## HCO on Ru(10-15) with 2.4 Me-amd nm⁻² preadsorbed, 1.69 nm² cell, Me-amd: N,N'-dimethylacetamidinate
optB88-vdW//rev-vdW-DF2 results
remark: the same calculation in rev-vdW-DF2 missed its lab check on clean surfaces; an adsorbed state may be short-lived; the clean surface's cell may differ in width
change in adsorption energy relative to the clean surface (positive = weaker binding): 0.22 eV

## NO on EtCp-precovered Mo(110) (2.3 EtCp/nm²), 1.75 nm² cell
RPBE//rev-vdW-DF2 results
remark: the same calculation in rev-vdW-DF2 missed its lab check on clean surfaces; the clean surface's cell may differ in width
change in adsorption energy relative to the clean surface (positive = weaker binding): 0.23 eV

## Si2H6 on CoSi2(111), Si termination, precovered with 4.0 (Cp) per nm², 1.49 nm² cell
rev-vdW-DF2 results
remark: this method missed its lab check on clean surfaces; the layer has a lower arrangement that the search missed; the clean surface's cell may differ in width
change in adsorption energy relative to the clean surface (positive = weaker binding): -0.06 eV

## Ir(CH2CHCHCH2)Cp adsorbed on Ir(111) precovered with 5.6 NH per nm², 1.61 nm² cell
RPBE//rev-vdW-DF2 results
remark: the same calculation in rev-vdW-DF2 missed its lab check on clean surfaces; the layer has a lower arrangement that the search missed; the search may have missed a lower arrangement of the layer; it binds differently on the clean surface
change in adsorption energy relative to the clean surface (positive = weaker binding): -0.18 eV

## H2O adsorbed on Rh(111) precovered with 1.9 acac per nm², 1.57 nm² cell, acac: acetylacetonate
optB88-vdW//rev-vdW-DF2 results
remark: the same calculation in rev-vdW-DF2 missed its lab check on clean surfaces; the clean surface's cell may differ in width
change in adsorption energy relative to the clean surface (positive = weaker binding): -0.32 eV